Computed values

Crystal	Case	Functional	Remark	E_IS − [E(neutral passivated site) + E(NH3, gas)] [eV]	Transition-state energy relative to the isolated neutral passivated site and gas-phase NH3 [eV]
Si dangling-bond defect of the Si_2O≡Si type near the interface of Al2O3 on Si(001)	0.6 Å into the Si from interface 1, the upper (001) face of Si against Al2O3, total charge 0, reaction: Si-H + NH3 → Si-NH2 + H2	r²SCAN	one path at one site in one model; the bonds that change differ from those named; not checked against measurements	0.17	1.20